DFT results

| Formula | Symmetry | System | Method | Result |
|---|---|---|---|---|
| In2AsP | P-4m2 | As_In[0], periodic cell with 32 atoms | vdW-DF-cx | computed max. energy gap near EF 0.408 eV; computed energy of the lowest unoccupied state relative to the highest occupied state 0.408 eV |
| ScIn3O6 | R3 | v_In[0] (site 1 of 3), 30-atom supercell, referenced to the pure elements | PBE | ΔEf 8.24 eV |